Computed values

the gas-phase reaction TiH4 + NH3 → TiH3(NH2) + H2 | PBE0-D3(BJ) | imaginary frequency of the transition state (absolute value) 1272 cm⁻¹ | r‡(N···H), breaking 1.310 Å | r‡(Ti···H), breaking 1.833 Å | transition-state H-H bond length (bond being formed) 1.080 Å | forming Ti-N bond length in the transition state 2.011 Å
Ru2Si (space group Pnma), vacancy on the silicon sublattice | r2SCAN (remark: this method missed its lab check on diffusion in compounds; its lowest form is Ru vacancy plus Ru on Si's site) | E_sp − E_unrec (∥ b), saddle point minus unreconstructed defect 1.48 eV | activation energy for migration along [001] 2.87 eV | Q∥c (formation plus migration), stoichiometric crystal at 300 °C 5.11 eV | migration barrier along the c axis relative to the lowest metastable state on the path 2.53 eV | saddle-point energy relative to the unreconstructed defect, along c 2.30 eV
hydroxylated monoclinic ZrO2 (-111) surface with a bridging OH density of 4.5 nm⁻², reaction O-H* + HfCp(OMe)3 → O-Hf(OMe)3* + CpH (HfCp(OMe)3 = (cyclopentadienyl)trimethoxohafnium), 1.33 nm² of surface per supercell | HSE06-D3(BJ)//r²SCAN+rVV10 (remark: r2SCAN+rVV10 missed its lab check on barriers) | E_TS − E(separated reactants) -2.91 eV
Sn(NMe2)4 adsorbed on Si(111), with one H on each top Si atom, molecularly adsorbed at 0.87 per nm² | r²SCAN+rVV10 | Bader charge on the adsorbate (net, positive for electron loss) 0.00 e | adsorbate-induced shift of the vacuum level -0.16 eV